[AM05] HfNiSi4 [C2/m]: N(E) within ~0.4 eV of EF = 0.352 states/eV per atom
[TM] Ge4S6SeTe [R3m]: N(E) within ~0.4 eV of EF = 0.273 states/eV per atom
[LDA] Hf2In3Mg6Zr [No. 12], at 4 GPa: N(E) within ~0.4 eV of EF = 0.442 states/eV per atom
[HSE] Ir2Ni [No. 164]: N(E) within ~0.4 eV of EF = 0.530 states/eV per atom, spin polarization ratio near the Fermi energy = 14.72 %, largest on-site spin moment = 1.255 Bohr magnetons
[r²SCAN] Ta4NiIr7 [C2/m], -2% biaxial strain in the (001) plane: N(E) within ~0.4 eV of EF = 0.531 states/eV per atom, energy relative to the unstrained structure = 20.62 meV atom⁻¹, mean in-plane stress σ∥ (positive = tensile) = -11.55 GPa
[r2SCAN+D3(BJ)] BGaNbTa [No. 8]: N(E) within ~0.4 eV of EF = 0.318 states/eV per atom
[r²SCAN] ZrTiPSe2 [P2/m]: N(E) within ~0.4 eV of EF = 0.372 states/eV per atom
[r2SCAN+D3(BJ)] In3S2Se2 [No. 12]: N(E) within ~0.4 eV of EF = 0.183 states/eV per atom